Computed values

Compound	Space group	System	Theory	Remark	Calculated band gap [eV]
Rh-Pd-In compound RhPd₂In₃	P4/mmm	-	HSEsol+SOC	-	0.0
Ag-Cu compound AgCu₈	I4/mmm	biaxially strained by +2.4% in the (001) plane, cell otherwise fixed	BEEF-vdW	-	0.0
SnGe4Se4Te	R3m	-	HSE06	-	0.4
Ti-V-Zn compound Ti₂VZn	P4/mmm	-	rVV10	-	0.0
BiSbTe₃	P2/m	pressurized to 1 GPa	HISS+SOC	doubtful: the k-points may have missed a band edge, or a crossing of bands	0.3
SbAlB2P4	Pm	on the lattice of GaAlB2P4	HSE12s	-	0.0
NbVCu2Ge4	P4mm	-	HSE12	-	0.0
Y-Ag-Zn compound YAg₂Zn₂	I4/mmm	+2.4% (110) biaxial strain	r2SCAN+D3(BJ)-ATM+SOC	-	0.0